Q: What does PBEsol give for a Sb dopant on a W site in WAl12 [Im-3, no. 204] (1/4 substitution) (remark: doubtful)?
A: The substitution energy is 3.02 eV.

Q: What does N12 give for an Au dopant on a Co site in L21 MnCo2Al (1/16 substitution) (remark: doubtful: it includes the strain energy of another functional's geometry)?
A: The substitution energy is 1.13 eV.

Q: What does PET-OMAD-S (machine-learned potential) give for a Sb dopant on a Sn site in La3RhAl3Sn2 [P31m, no. 157] (1/6 substitution)?
A: The substitution energy is -0.41 eV.

Task: estimate the PBEsol result for a Cl dopant on a N site in TaMoN [P4/nmm, no. 129] (1/8 substitution).
Answer: substitution energy 5.36 eV

Q: What does HSE06 give for an Ir dopant on a Co site in Ta2Co [I4/mcm, no. 140] (1/8 substitution)?
A: The substitution energy is -1.48 eV.

Q: What does MACE-MPA-0 (machine-learned potential) give for a Si dopant on an Al site (4-fold site) in ordered YCu2Ga0.5Al1.5 [C222, no. 21] (1/9 substitution)?
A: The substitution energy is -0.03 eV.

Task: estimate the HSE06 result for an Ag dopant on a Pd site (13-fold site) in Pd3B [Pnma, no. 62] (1/24 substitution) (remark: doubtful: it includes the strain energy of another functional's geometry).
Answer: substitution energy 0.86 eV

Q: What does HSE06 give for a Pd dopant on a Rh site (next to 6 Sc and 2 Zr) in Sc5ZrRh6 [C2/m, no. 12] (1/18 substitution) (remark: doubtful)?
A: The substitution energy is 0.62 eV.

Q: What does PBEsol give for a Zn dopant on a Ga site in Ti10Ga6C [P-31m, no. 162] (1/18 substitution)?
A: The substitution energy is 1.04 eV.

Task: estimate the HSE06+D3(BJ) result for Si substituting for Ge in GeS2 [P42/nmc] (1 in 8).
Answer: substitution energy -0.95 eV

Task: estimate the optB86b-vdW result for a Te dopant on a Se site (3-fold site) in Bi10Se3 [R-3m, no. 166] (1/12 substitution) (remark: doubtful: it includes the strain energy of another functional's geometry).
Answer: substitution energy 0.26 eV

Q: What does rMS-RPBEl give for Fe substituting for Cr in C15 NbCr2 [Fd-3m] (1 in 16)?
A: The substitution energy is -0.02 eV.

Q: What does mBEEF give for a S dopant on an O site in Ba2ZrSnO6 [I4/mmm, no. 139] (1/18 substitution) (remark: doubtful: it includes the strain energy of another functional's geometry)?
A: The substitution energy is 3.88 eV.

Task: estimate the HSE06 result for a Fe dopant on an Ir site (4-fold site) in Hf3Ir5B2 [P4/mbm, no. 127] (1/20 substitution) (remark: doubtful).
Answer: substitution energy 1.64 eV

Q: What does SevenNet-l3i5 (machine-learned potential) give for a Si dopant on a Sb site (site 1 of 3) in ordered In0.5Al0.5P0.25Sb0.75 [P1, no. 1] (1/12 substitution)?
A: The substitution energy is 0.91 eV.

Q: What does PBEsol give for a Rh dopant on a Mn site in MnGaGe [P4/nmm, no. 129] (1/8 substitution)?
A: The substitution energy is -0.65 eV.

Q: What does r2SCAN give for a Se dopant on a P site in Hf2NiP [P-1, no. 2] (1/8 substitution)?
A: The substitution energy is 0.92 eV.

Task: estimate the WC result for Hg substituting for Cd (site 2 of 3) in Cd3Zn2S3Te2 [Cm] (1 in 9) (remark: doubtful: it includes the strain energy of another functional's geometry).
Answer: substitution energy 0.80 eV

Task: estimate the PET-OMat-S (machine-learned potential) result for a Ni dopant on a Ga site in Ta2GaC MAX phase [P63/mmc, no. 194] (1/8 substitution).
Answer: substitution energy 0.76 eV

Task: estimate the MACE-MPA-0 (machine-learned potential) result for a Se dopant on a S site (site 5 of 8) in ordered Cd0.125Hg0.25Zn0.625S [P3m1, no. 156] (1/24 substitution).
Answer: substitution energy 0.09 eV

Q: What does LDA give for a Se dopant on a Te site (site 4 of 4) in HfSnTe4 [Cmc21, no. 36] (1/24 substitution) (remark: doubtful: it includes the strain energy of another functional's geometry)?
A: The substitution energy is -0.39 eV.

Q: What does r2SCAN give for a Ra dopant on a Fr site in FrScSe2 [P63/mmc, no. 194] (1/8 substitution) (remark: doubtful)?
A: The substitution energy is -0.18 eV.

Task: estimate the r2SCAN+SOC result for an Au dopant on a Pt site in MoPtNi2 [Pnma, no. 62] (1/8 substitution) (remark: doubtful: it includes the strain energy of another functional's geometry).
Answer: substitution energy 1.09 eV

Task: estimate the MACE-MPA-0 (machine-learned potential) result for a Cu dopant on a Ga site in MAX-phase V2GaC (1/8 substitution).
Answer: substitution energy 1.02 eV

Q: What does HSE06 give for Zn substituting for Sn in Ca3PtGa3Sn2 [P31m] (1 in 6)?
A: The substitution energy is 0.67 eV.

Task: estimate the MACE-MPA-0 (machine-learned potential) result for a Zr dopant on a Sc site in MgScNiCu [F-43m, no. 216] (1/8 substitution).
Answer: substitution energy 0.11 eV

Task: estimate the r2SCAN result for a Ti dopant on a U site in USbS [P4/nmm, no. 129] (1/8 substitution) (remark: doubtful: it includes the strain energy of another functional's geometry).
Answer: substitution energy 1.89 eV

Q: What does HSE06 give for a Pt dopant on an Ag site in BaPdAg [P-6m2, no. 187] (1/12 substitution) (remark: doubtful)?
A: The substitution energy is -0.74 eV.

Q: What does PBEsol give for Si substituting for C in Hf6C [P-31m] (1 in 4)?
A: The substitution energy is 2.63 eV.

Task: estimate the PET-OMat-S (machine-learned potential) result for In substituting for Hg in MgHgTe2 [Pmn21] (1 in 8).
Answer: substitution energy -0.31 eV

Task: estimate the PBEsol result for an As dopant on a Sn site (site 1 of 4) in ordered Sn0.4Si0.6 [Cm, no. 8] (1/12 substitution).
Answer: substitution energy 0.40 eV

Q: What does OFR2 give for a Pb dopant on an Ag site in PtAg [Pmmn, no. 59] (1/16 substitution) (remark: doubtful: it includes the strain energy of another functional's geometry)?
A: The substitution energy is 0.32 eV.